First-principles data

According to r2SCAN+rVV10, I4/mcm Hf2Si(001) on Fm-3m CaO(100) has a minimum interfacial distance of 2.19 Å and an interface dipole of 3.80 eV.

According to r2SCAN+rVV10 with HSE06 band edges, P63/mmc BN(0001) on Fm-3m PbS(100) has a valence-band offset (film minus the substrate) of -2.28 eV and a conduction-band offset (film minus the substrate) of 2.80 eV.

According to r2SCAN+rVV10 with HSE06 band edges, P6₃/mmc MoTe₂(0001) deposited on C2/m ZnV₂O₆(101̄), fit 2 has a valence-band offset (film minus the substrate) of 2.93 eV and a conduction-band offset (film minus the substrate) of 0.551 eV.

At the r2SCAN level, Ti4GeSi3 (P21/m) shows a bulk elastic modulus of 150 GPa.

According to r2SCAN+rVV10, Fm3̄m LiBr(100) with a R3̄m LiPb(112̄0) overlayer, fit 2 has a minimum interfacial distance of 3.14 Å and an interface dipole of 0.424 eV.

According to r2SCAN+rVV10 with HSE06 band edges, a film of Fm3̄m Al(110) on Fddd Sc₂Se₃(001) (remark: this method failed a lab check: a barrier's change between two metals on one substrate) has an electron Schottky barrier of 0.231 eV and a hole Schottky barrier of 1.02 eV.

According to r2SCAN+rVV10, F4̄3m ZnSe(111)B with a P6₃/mcm Hf₅Ge₃(0001) overlayer, fit 3 has a minimum interfacial distance of 2.60 Å and an interface dipole of -2.01 eV.

According to HSE06 + SOC, InₓGa₁₋ₓAs (x = 0.8125)/AlAs on a (001) In₀.₃₇₅Al₀.₆₂₅As substrate has a conduction-band offset (second layer minus the first layer) of 0.721 eV, a valence-band offset (first layer minus the second layer) of 0.583 eV, a computed E_g(first layer) of 0.433 eV and a computed E_g(second layer) of 1.74 eV.

According to r2SCAN+rVV10, Pnma CaSnO₃(100) with a Fm3̄m Pt(110) overlayer, fit 2 (remark: this method failed a lab check: work of separation) has an ideal work of separation of 2.24 J/m2.

At the r2SCAN+rVV10 level, P4/mmm FePt(001) on Fm-3m MgO(100) shows a minimum interfacial distance of 2.59 Å and an interface dipole of 1.33 eV.

At the r2SCAN+rVV10 level, Pnma Pt₃Ge₂(101) with a Fm3̄m Pt(110) overlayer, fit 3 shows an ideal work of separation of 3.44 J/m2, a minimum interfacial distance of 2.30 Å and a work function difference (film minus the substrate) of 0.546 eV.

According to r2SCAN, the BP(001)/Lu interface has a specific interfacial energy of -0.769 J/m2.